Within r2SCAN, La3IrPd2Sn3 [P-62m] is found to have a bulk modulus of 96 GPa.